First-principles data

transition-state theory on PBEsol with r2SCAN+rVV10's prefactor run on a single Cu adatom at a close-packed step, with Mg in every second site of its edge, of Cu(100) (remark: the same calculation in r2SCAN+rVV10 missed its lab check on barriers; the adatom is metastable, as it's lower once it enters or rearranges the surface; the added element's arrangement is assumed) finished: rate per path of hopping along the step's foot (25 °C) = 570 s⁻¹, rate per path of hopping along the step's foot (100 °C) = 54000 s⁻¹, rate per path of hopping along the step's foot (250 °C) = 9.5e+06 s⁻¹, rate per path of hopping along the step's foot (400 °C) = 1.7e+08 s⁻¹